DFT results

compound & symmetry & functional & real part of the relative permittivity at 633 nm & imaginary dielectric function ε$_{2}$(633 nm) \\
\hline
La$_{3}$YAu$_{2}$ intermetallic & Pmc2$_{1}$ & r²SCAN & -6.7 & 21 \\
Ni3Zn & C2/m & r²SCAN & -11 & 19 \\
NiRh$_{2}$Pd$_{2}$ intermetallic & P$\bar{3}$m1 & r²SCAN & -16 & 32 \\
BaSr$_{2}$Mg$_{2}$In$_{2}$ intermetallic & R$\bar{3}$m & r²SCAN & -1.2 & 18 \\
GaAl4 & I4/mmm & r²SCAN & -61 & 34 \\
V2Mn & Cmcm & r²SCAN & 1.6 & 31 \\
Hf$_{3}$Mn$_{2}$Ga intermetallic & P4/mmm & r²SCAN & 16 & 27 \\
CaPt2O6 & P-31m & r²SCAN & 4.4 & 0.94 \\
Mo$_{2}$Mn$_{3}$Fe intermetallic & P6$_{3}$/mmc & r²SCAN & 5.6 & 39 \\
Y$_{2}$NiPt intermetallic & Pmc2$_{1}$ & r²SCAN & -1.7 & 19 \\
strontium scandium tin oxide Sr$_{2}$Sc$_{2}$Sn$_{2}$O & I4/mmm & r²SCAN & 8.0 & 12 \\
barium palladium arsenide Ba$_{2}$Pd$_{8}$As & Amm2 & r²SCAN & -0.69 & 19 \\
Ti$_{3}$Rh$_{2}$Zn intermetallic & P$\bar{3}$m1 & r²SCAN & -3.1 & 18 \\
CaMg$_{4}$Au$_{5}$ intermetallic & P4/mmm & r²SCAN & -20 & 15 \\
thulium ruthenium germanide TmRuGe & Pnma & r²SCAN & 1.8 & 17 \\
La$_{4}$ZnGeO & Cmcm & r²SCAN & -3.0 & 16 \\
Y2TaRu5B2 & P4/mbm & r²SCAN & 12 & 16 \\
titanium tungsten phosphide TiWP$_{2}$ & P$\bar{3}$m1 & r²SCAN & -2.6 & 24 \\
Ir$_{2}$InGa$_{2}$ intermetallic & I4/mmm & r²SCAN & -1.6 & 18 \\
La$_{3}$Rh$_{2}$Cu$_{4}$ intermetallic & C2/m & r²SCAN & 2.4 & 24 \\
La$_{3}$Ag$_{2}$Sn intermetallic & Cmmm & r²SCAN & -2.6 & 16 \\
ZnGa4Al15 & P4/mmm & r²SCAN & -62 & 32 \\
zirconium copper arsenide Zr$_{4}$CuAs & P4/mcc & r²SCAN & -1.7 & 23 \\
Mg$_{6}$Rh$_{2}$Pt intermetallic & P4$_{2}$/mnm & r²SCAN & -5.7 & 13 \\